Calculated properties

CdPt2CaSr (#44) by HISS+SOC -> calculated band gap 0.00 eV